According to r2SCAN, the (010) surface of Mn2CoAl2B2 [Cmmm] (slab: large) has an oxygen adsorption energy calculated with the r²SCAN functional of 0.503 eV.

According to r2SCAN, Nb2 Ni1 P1 [P21/m] has an oxygen adsorption energy calculated with the r²SCAN functional of -2.35 eV and an E_ads(N) − E_ads(O) (r2SCAN) of 0.02 eV.